DFT results

Formula & Space group & Method & Remark & Transverse acoustic velocity vT in polycrystalline form [km/s] & Debye temperature from elastic wave velocities [K] \\
\hline
In3AlSb2Te6 & C2/m & r2SCAN & - & 1.778 & 187.0 \\
CaMgSn2O6 & R3 & rigid-ion Morse (force field) & - & 3.512 & 504.4 \\
HgBe4Se4Te & Imm2 & PBEsol & - & 2.584 & 315.6 \\
Cu2SnSTeSe & P21 & MACE-MPA-0 (machine-learned potential) & - & 1.725 & 198.9 \\
Ti4SiGe3 & Cm & PET-MAD-S 1.6 (machine-learned potential) & - & 3.494 & 461.6 \\
Rb4Pd2Se3S & Cm & MACE-MPA-0 (machine-learned potential) & - & 1.577 & 169.5 \\
Ba4MgZn3Al2 & Cm & PET-OMat-S (machine-learned potential) & - & 1.638 & 171.5 \\
SrMg3Si2 & Pn-3m & PBEsol & - & 2.734 & 309.9 \\
Mo3PdSe8 & R-3 & SevenNet-l3i5 (machine-learned potential) & - & 2.178 & 268.3 \\
Ba2MgInAl6 & C222 & PET-OMat-S (machine-learned potential) & - & 2.843 & 319.0 \\
Li2MgZrSe4 & P2/m & PBEsol & - & 2.548 & 310.1 \\
Rb2HCl & P4/mmm & r2SCAN & - & 1.799 & 185.0 \\
Ba4SSe3 & Pmmm & PBEsol & - & 2.179 & 222.0 \\
Ir2CoNiGe8 & I4/mmm & PET-OMat-S (machine-learned potential) & - & 1.772 & 234.2 \\
Rb2RuClBr5 & I4mm & PBEsol & - & 1.234 & 132.4 \\
ScHOSe & P21/m & PBEsol & - & 2.635 & 365.6 \\
Sc2Se3 (scandium(III) selenide) & P21/m & PBEsol & - & 2.340 & 269.5 \\
Li2AcGaSe3S & Cm & PBEsol & - & 2.234 & 262.6 \\
Li5InF8 & I-4m2 & r2SCAN & - & 3.163 & 498.2 \\
Li4Mg2Cd2Bi3Sb & Fmm2 & PBEsol & - & 1.917 & 215.6 \\
Ti6Mn3TlIn2 & Cmmm & MACE-MPA-0 (machine-learned potential) & doubtful: it relaxed to a cell whose proportions differ from the given one's by over 8% & 1.977 & 261.3 \\
BaSr2CaTe4 & P2/m & rev-vdW-DF2 & - & 2.201 & 217.2 \\
Cd3ZnHgSe3Te2 & Cm & Stillinger-Weber (force field) & - & 1.959 & 212.1 \\
PtPdAgMg & Pmmm & HSE06 & - & 2.103 & 279.4 \\